Crystal & System & Method & Remark & Result \\
\hline
the reaction CC(O)CHC(CF3)O* → CHC(CF3)O* + CCO* on Ru(0001) & - & rev-vdW-DF2 & this method missed its lab check & barrier height from the adsorbed reactant to the transition state 0.53 eV \\
decomposition of adsorbed CH$_{3}$OH to adsorbed CH$_{3}$ and adsorbed OH on the Mo(111) surface & - & RPBE//rev-vdW-DF2 & - & barrier height from the adsorbed reactant to the transition state 1.27 eV; transition-state energy referenced to the vapor-phase reactant 0.88 eV \\
the reaction CH3C(CH)OH* → CH3C(C)OH* + H* on Rh(111) & - & RPBE//rev-vdW-DF2 & - & barrier height from the adsorbed reactant to the transition state 0.03 eV \\
reaction Al(N(CH3)2)2(iPr-amd)* → Al(N(CH3)2)2* + iPr-amd* on Al/Ni-terminated NiAl(110) & iPr-amd: N,N'-diisopropylacetamidinate & optB88-vdW//rev-vdW-DF2 & the same calculation in rev-vdW-DF2 missed its lab check; the barrier may be too low, as DFT didn't follow the whole path & barrier height from the adsorbed reactant to the transition state 0.63 eV; transition-state energy referenced to the vapor-phase reactant -1.53 eV \\